| compound | space group | theory | density [g/cm³] | energy above competing phases [meV/atom] |
|---|---|---|---|---|
| C14H7O3N2Cl2F | P-1 | r²SCAN+D4 | 1.72 | 345 |